H-terminated Si(110) (one H per surface Si atom), etch step I2(g) → I (on the site's neighbour I) + I (on the site's neighbour Si), with the surface's Si-Si (the named bond) parted (the first reaction of I2 near the Si-Si chain bond of (*Si)(*SiH)SiI2; once the site has reacted with 1 HI), in-plane cell area of 1.25 nm² by r²SCAN+rVV10 -> change in surface-normal dipole per cell at the TS vs. the pre-reaction surface (outward positive) -0.56 e Å, Hirshfeld charge on the reacting Si atom at the transition state 0.07 e, out-of-plane dipole change per cell with the reaction products still adsorbed (relative to the surface before reaction, positive outwards) -0.58 e Å
SiO2(101) (α-cristobalite, 4.9 single silanols/nm²), reaction O-SnI3* + H2O → O-SnI2(OH)* + HI (co-reactant's ligand exchange; following O-H* + SnI4 → O-SnI3* + HI; the grafted Sn is bonded to one O of the surface), simulation cell of area 1.63 nm² by r²SCAN+rVV10 -> reaction-induced change in the cell's outward surface dipole, with any gaseous byproduct removed, relative to the surface before the step -0.07 e Å